Q: What does PBEsol+SOC give for ZrFe2Si2 (I4/mmm)?
A: The near-Fermi-level density of states (DOS, window half-width ≈ 0.2 eV) is 0.766 states/eV per atom.

Q: What does OFR2 give for RuAuZnSn (F-43m)?
A: The near-Fermi-level density of states (DOS, window half-width ≈ 0.2 eV) is 0.738 states/eV per atom and the mean magnitude of the group velocity on the Fermi surface is 4.609 10⁵ m/s.

Q: What does DFT-HSE06 give for LiAg3 (Pm-3m) (with the lattice vectors of PtAg3) (remark: doubtful)?
A: The near-Fermi-level density of states (DOS, window half-width ≈ 0.2 eV) is 0.299 states/eV per atom and the mean magnitude of the group velocity on the Fermi surface is 10.88 10⁵ m/s.

Q: What does MS1 give for Nb2V3Fe (R-3m) (+1.5% biaxial strain in the (0001) plane)?
A: The near-Fermi-level density of states (DOS, window half-width ≈ 0.2 eV) is 0.777 states/eV per atom, the strain energy Es is 4.840 meV per atom and the mean biaxial stress (tension positive) is 3.578 GPa.

Q: What does DFT-r2SCAN give for rock-salt AlAs?
A: The near-Fermi-level density of states (DOS, window half-width ≈ 0.2 eV) is 0.350 states/eV per atom, the mean magnitude of the group velocity on the Fermi surface is 7.448 10⁵ m/s and the total energy per atom referenced to the zinc-blende (B3) structure is 364.0 meV per atom.

Q: What does r2SCAN+D3(BJ) give for TaWS2Se2 (P3m1)?
A: The near-Fermi-level density of states (DOS, window half-width ≈ 0.2 eV) is 0.416 states/eV per atom.

Task: estimate the PBEsol+SOC result for TiCoAuGa (I-4m2) (at 4 GPa).
Answer: near-Fermi-level density of states (DOS, window half-width ≈ 0.2 eV) 0.403 states/eV per atom, largest local magnetic moment (spin contribution) 0.963 Bohr magnetons and largest single-atom μ_orb (magnitude) 0.027 Bohr magnetons

Task: estimate the DFT-PBEsol result for Sc3SnO (Pm-3m).
Answer: near-Fermi-level density of states (DOS, window half-width ≈ 0.2 eV) 0.951 states/eV per atom, polycrystalline shear modulus in the Voigt-Reuss-Hill approximation 38.37 GPa, E_Hill 103.1 GPa, second-order elastic constant C11 146.3 GPa, second-order elastic constant C12 91.26 GPa and second-order elastic constant C44 47.95 GPa

Q: What does HISS give for FeRhNi4 (Amm2)?
A: The near-Fermi-level density of states (DOS, window half-width ≈ 0.2 eV) is 0.300 states/eV per atom, the spin polarization near the Fermi level is -17.73 % and the largest local magnetic moment (spin contribution) is 3.535 Bohr magnetons.

Q: What does PBEsol+SOC give for Fe2SnGe (Fm-3m)?
A: The near-Fermi-level density of states (DOS, window half-width ≈ 0.2 eV) is 0.597 states/eV per atom.

Task: estimate the DFT (LDA) result for L1₂-ordered Pt3Ag ((001) in-plane biaxial strain of +2.4%, no out-of-plane cell relaxation).
Answer: near-Fermi-level density of states (DOS, window half-width ≈ 0.2 eV) 0.951 states/eV per atom, mean magnitude of the group velocity on the Fermi surface 4.158 10⁵ m/s, strain energy Es 27.07 meV per atom and mean biaxial stress (tension positive) 11.23 GPa

Task: estimate the LAK result for Ta4CoSi (I422).
Answer: near-Fermi-level density of states (DOS, window half-width ≈ 0.2 eV) 0.819 states/eV per atom

Task: estimate the DFT-PBEsol result for Co2C (Pnnm) (+2.4% uniaxial strain along [100]).
Answer: near-Fermi-level density of states (DOS, window half-width ≈ 0.2 eV) 1.001 states/eV per atom, strain energy Es 3.506 meV per atom and uniaxial normal stress (compression negative) 5.280 GPa

Task: estimate the WC result for Rh3Al5 (P4mm).
Answer: near-Fermi-level density of states (DOS, window half-width ≈ 0.2 eV) 0.481 states/eV per atom

Task: estimate the r2SCAN+SOC result for Nb4CN (I-4m2).
Answer: near-Fermi-level density of states (DOS, window half-width ≈ 0.2 eV) 0.736 states/eV per atom

Q: What does BLYP give for CaLaPd (I4mm)?
A: The near-Fermi-level density of states (DOS, window half-width ≈ 0.2 eV) is 1.242 states/eV per atom and the mean magnitude of the group velocity on the Fermi surface is 2.640 10⁵ m/s.

Q: What does DFT-HSE06 give for TaRhNiCu (I-4m2)?
A: The near-Fermi-level density of states (DOS, window half-width ≈ 0.2 eV) is 0.366 states/eV per atom and the mean magnitude of the group velocity on the Fermi surface is 5.954 10⁵ m/s.

Task: estimate the DFT-PBEsol result for CoPtGeSi (Pmc21).
Answer: near-Fermi-level density of states (DOS, window half-width ≈ 0.2 eV) 0.239 states/eV per atom, polycrystalline shear modulus in the Voigt-Reuss-Hill approximation 89.18 GPa, E_Hill 230.5 GPa, polycrystalline Poisson's ratio ν (Hill average) 0.293, vL (polycrystal) 5.330 km s⁻¹ and transverse sound velocity vt of the polycrystalline aggregate 2.886 km s⁻¹

Q: What does DFT-PBEsol give for NbAu3 (P63/mmc)?
A: The near-Fermi-level density of states (DOS, window half-width ≈ 0.2 eV) is 0.948 states/eV per atom, the polycrystalline shear modulus in the Voigt-Reuss-Hill approximation is 51.34 GPa, the E_Hill is 141.1 GPa, the second-order elastic constant C11 is 229.8 GPa, the second-order elastic constant C12 is 168.8 GPa and the second-order elastic constant C13 is 138.8 GPa.

Task: estimate the BEEF-vdW result for Y4AuZn2Al (R-3m).
Answer: near-Fermi-level density of states (DOS, window half-width ≈ 0.2 eV) 0.771 states/eV per atom

Task: estimate the DFT-r2SCAN result for Ir2Ni (P-3m1) (uniaxial [11-20] strain of -2%).
Answer: near-Fermi-level density of states (DOS, window half-width ≈ 0.2 eV) 1.083 states/eV per atom, mean magnitude of the group velocity on the Fermi surface 4.468 10⁵ m/s, spin polarization near the Fermi level -23.04 %, largest local magnetic moment (spin contribution) 0.554 Bohr magnetons, strain energy Es 8.758 meV per atom and uniaxial normal stress (compression negative) -11.06 GPa

Q: What does DFT-HSE06 give for YAu2Ga2 (I4/mmm)?
A: The near-Fermi-level density of states (DOS, window half-width ≈ 0.2 eV) is 0.392 states/eV per atom.

Q: What does BEEF-vdW give for AgCuGa2 (Pmm2)?
A: The near-Fermi-level density of states (DOS, window half-width ≈ 0.2 eV) is 0.289 states/eV per atom and the mean magnitude of the group velocity on the Fermi surface is 8.693 10⁵ m/s.

Q: What does r2SCAN-L give for Hf3Zr (P-6m2)?
A: The near-Fermi-level density of states (DOS, window half-width ≈ 0.2 eV) is 0.771 states/eV per atom and the mean magnitude of the group velocity on the Fermi surface is 3.595 10⁵ m/s.

Q: What does r2SCAN+SOC give for Ta2WAl3 (R-3m)?
A: The near-Fermi-level density of states (DOS, window half-width ≈ 0.2 eV) is 0.522 states/eV per atom.

Q: What does DFT-PBEsol give for BaPt4Cd (F-43m) (with the lattice vectors of BaPt4In)?
A: The near-Fermi-level density of states (DOS, window half-width ≈ 0.2 eV) is 0.747 states/eV per atom.

Q: What does DFT-r2SCAN give for CaCuAl (I4/mmm)?
A: The near-Fermi-level density of states (DOS, window half-width ≈ 0.2 eV) is 0.324 states/eV per atom, the ħω_p (directional average) is 4.182 eV, the Drude plasma frequency for light polarized in the basal plane is 4.994 eV, the Drude plasma energy ħω_p along the c axis is 1.608 eV, the ⟨ρλ⟩ (orientational average) is 19.17 10⁻¹⁶ Ω m² and the in-plane ρ0 × λ (⊥ c) is 13.43 10⁻¹⁶ Ω m².

Task: estimate the rSCAN result for FeGaSi (F-43m) (remark: doubtful: a missing or small moment may come from starting with too little spin, or none).
Answer: near-Fermi-level density of states (DOS, window half-width ≈ 0.2 eV) 0.787 states/eV per atom and mean magnitude of the group velocity on the Fermi surface 4.405 10⁵ m/s

Task: estimate the DFT-PBEsol result for Ca2Ag2Al (Immm).
Answer: near-Fermi-level density of states (DOS, window half-width ≈ 0.2 eV) 0.469 states/eV per atom, polycrystalline shear modulus in the Voigt-Reuss-Hill approximation 24.15 GPa, E_Hill 63.01 GPa, polycrystalline Poisson's ratio ν (Hill average) 0.305, vL (polycrystal) 4.321 km s⁻¹ and transverse sound velocity vt of the polycrystalline aggregate 2.291 km s⁻¹

Q: What does r2SCAN+SOC give for Ba2Sr3Pd (Immm) (-2.4% biaxial strain in the (001) plane)?
A: The near-Fermi-level density of states (DOS, window half-width ≈ 0.2 eV) is 0.854 states/eV per atom, the strain energy Es is 5.748 meV per atom and the mean biaxial stress (tension positive) is -0.782 GPa.

Q: What does DFT-HSE06 give for AgPdCuSn (I-4m2)?
A: The near-Fermi-level density of states (DOS, window half-width ≈ 0.2 eV) is 0.296 states/eV per atom and the mean magnitude of the group velocity on the Fermi surface is 11.28 10⁵ m/s.

Q: What does SOGGA give for TiTa2Mo3 (Cmm2)?
A: The near-Fermi-level density of states (DOS, window half-width ≈ 0.2 eV) is 1.009 states/eV per atom.